Calculated properties

1. RuTa5 (Cmmm, #65), under uniaxial strain of +4.5% in the [100] direction, other dimensions fixed: PBEsol average DOS within approximately ±0.2 eV of the Fermi level 0.784 states/eV per atom, strain-induced change in total energy 31.80 meV atom⁻¹, uniaxial normal stress (compression negative) 13.23 GPa
2. LaKSeTe (R3m, #160): LDA volume per atom 32.9 Å^3/atom
3. Nb5VN6 (R32, #155): PBEsol volume per atom 10.3 Å^3/atom
4. MgCd3S2Te2 (R3m, #160): rMS-RPBEl CBM effective mass 0.13 m_0
5. Cd2Zn2SeTe3 (P3m1): r2SCAN CBM effective mass 0.11 m_0
6. Cu4PtAg (F-43m, #216): HSE06 (remark: doubtful: it includes the strain energy of another functional's geometry) formation energy -0.01 eV/atom
7. Au2ThNa2Te4 (C2/m, #12): PBEsol (remark: doubtful) static dielectric constant ε0 16.8
8. AlCuPtNi (Pmmm, #47): PBEsol+DMFT theoretical energy band gap 0.00 eV
9. WVZrSnS8 (P-1): HSE06 (remark: without LO-TO splitting) maximum zone-center phonon frequency (no LO-TO splitting) 375 cm-1
10. HfTe (P-6m2, #187), at 2 GPa: r2SCAN average DOS within approximately ±0.2 eV of the Fermi level 0.108 states/eV per atom
11. Ag4O3 (I41/amd, #141): PBEsol (remark: without LO-TO splitting) maximum zone-center phonon frequency (no LO-TO splitting) 537 cm-1
12. NbTaSi (Fmmm, #69): PBEsol Debye temperature from elastic wave velocities 427.9 K
13. NbSc2LiO6 (R3, #146): HSE06+BSE lowest direct exciton binding energy 1.141 eV, excitation energy of the lowest-lying bright excitonic state 4.695 eV, n(589 nm) with excitonic effects 2.199
14. VRb2F4 (I4/mmm, #139): HISS theoretical energy band gap 4.35 eV
15. InSn7 (I-42m): HSE06 (remark: without LO-TO splitting) maximum zone-center phonon frequency (no LO-TO splitting) 147 cm-1
16. Al3IrCa (I4mm, #107): PBEsol lowest zone-center optical phonon frequency (negative if imaginary) 110.2 cm-1, phonon-induced electrical resistivity parallel to the basal plane at 300 K 20.84 μΩ·cm, ρph(300 K) along c 27.45 μΩ·cm, total EPC strength λ 0.648, electron mean free path (EMFP) at 300 K 5.298 nm
17. Sn4AsI5 (C2/m, #12): r2SCAN volume per atom 38.0 Å^3/atom
18. CdSrBaAs2 (Cmc21, #36), under biaxial strain of -1% in the (001) plane: PET-OMat-S (machine-learned potential) volume per atom 31.0 Å^3/atom
19. WSr3O6 (C2/m, #12): PBEsol ε∞ (isotropic average) 4.298, n∞ (orientational average) 2.073
20. Zn2ScGe (P4/mmm, #123): LDA (VWN) average DOS within approximately ±0.2 eV of the Fermi level 0.288 states/eV per atom, mean Fermi velocity ⟨vF⟩ 8.432 10⁵ m/s
21. Pt6CaB2 (P6/mmm, #191): r2SCAN unit cell dimension a 5.560 Å, c lattice constant 5.486 Å, mass per unit volume 13.93 g cm⁻³, mean nearest-neighbour distance 2.238 Å
22. Zn3MgSe3Te (Amm2, #38), under biaxial strain of -1.5% in the (001) plane: r2SCAN lowest zone-center optical phonon frequency (negative if imaginary) 48.70 cm-1, ε∞ (isotropic average) 6.153, n∞ (orientational average) 2.481
23. Cd2Ru (I4/mcm, #140): optB86b-vdW formation energy 0.30 eV/atom
24. In3SbAs2 (I-4m2, #119): PBEsol+D3(BJ) volume per atom 29.2 Å^3/atom